DFT results

| Compound | Symmetry | System | Functional | Lowest Γ-point phonon frequency excluding acoustic modes (imaginary reported as negative) [cm^-1] |
|---|---|---|---|---|
| KO₆ScTi₂ | I4̄2m, tetragonal | - | PBE | -198.0 |
| Hg₄SSeTe₂ | P3m1, trigonal | - | MACE-MPA-0 (machine-learned potential) | 19.67 |
| MoS₂Te₂W | - | sheet | PET-OMat-S (machine-learned potential) | 92.34 |
| InAl2Sb2As | P3m1 | - | PET-OMat-S (machine-learned potential) | 40.85 |